Calculated properties

At the HSE06+D3(BJ) level, Mo4Se5Te3 (space group Pm) shows a theoretical width of the largest electronic gap close to E_F of 1.184 eV and a theoretical ε(lowest unoccupied) − ε(highest occupied) of 1.184 eV.
According to SCAN+rVV10, Sb incorporated on the Ge sublattice in ZrBaGeO5 (space group C2/c) (substituted fraction x = 1/4) has a theoretical width of the largest electronic gap close to E_F of 2.019 eV and a theoretical ε(lowest unoccupied) − ε(highest occupied) of 0.528 eV.